Computed values

the Σ31 (7-32)[11-2] symmetric tilt grain boundary in fcc Al was studied in DFT (r2SCAN) (remark: not checked against measurements), where its work of separation from the relaxed surface energies of the pristine crystal equals 1.67 J/m² and its bulk W_sep on the GB planes equals 2.24 J/m².